First-principles data

O segregated to the coincidence interface between Cu(111) and W(110), solute coverage 1 atom per 1.11 nm², 10:8 coincidence cell, 5.3° rotation, W strained -0.3% and -2.3%; r2SCAN (remark: not checked against measurements; an idealized interface, with no sites tried inside the W); min E_seg vs. interstitial solute in bulk Cu (E_seg < 0: segregation favored): -1.50 eV